First-principles data

DFT-PBEsol run on SrCaMgTeO6 [Cm] (remark: doubtful: the cell and its end members may not have kept one structure) finished: excess enthalpy over a mechanical mixture of C2/m Sr2MgTeO6 and C2/m Ca2MgTeO6 = 7.956 meV per atom